gaseous WBr3⁺, triplet, cation of: tungsten tribromide / ωB97X-D3(BJ) (remark: a ground state's spin is unsure) / harmonic wavenumber (mode 1 of 6 in ascending order) 31 cm-1 / harmonic wavenumber (mode 2 of 6 in ascending order) 36 cm-1 / harmonic wavenumber (mode 3 of 6 in ascending order) 71 cm-1 / harmonic wavenumber (mode 4 of 6 in ascending order) 291 cm-1 / harmonic wavenumber (mode 5 of 6 in ascending order) 327 cm-1 / harmonic wavenumber (mode 6 of 6 in ascending order) 345 cm-1
4H-SiC (P63mc) with Bi on 2.78% of the C sites (1.3×10²¹ cm⁻³), periodic array of neutral dopants, site beside 4 Si (hexagonal), at the undoped r2SCAN lattice, site symmetry 3m, no spin-orbit coupling / HSE06 on r2SCAN geometries (remark: not checked against measurements; another form is close in energy, and other methods may prefer it; dopant states pin the Fermi level, so the carrier count is an estimate; the valence band edge is ill-defined) / calculated mean energy of the lowest minority-spin impurity band in the gap (above the valence band edge) 0.32 eV / calculated bottom of the lowest minority-spin impurity band in the gap (above the valence band edge) 0.11 eV / calculated top of the lowest minority-spin impurity band in the gap (above the valence band edge) 0.99 eV / filling of the lowest minority-spin impurity band in the gap 100 % / share on Bi of the lowest minority-spin impurity band in the gap 29 % / share on Bi's neighbors of the lowest minority-spin impurity band in the gap 15 %
reaction Ir(cod)(Cp)* + O* → Ir(Cp)* + cyclo[CH(O)CH2CH2CHCHCH2CH2CH]* on Ir(111), cod: 1,5-cyclooctadiene / optB88-vdW//rev-vdW-DF2 (remark: this method puts whole depositions too far uphill) / reaction energy (each species adsorbed separately) -1.73 eV
the gas-phase ion-pair formation e⁻ + Ge(O)H → GeO⁺ + H⁻ + e⁻ / r2SCAN-D4//ωB97X-D3(BJ) (remark: not checked against measurements) / thermochemical threshold energy at 0 K 11.05 eV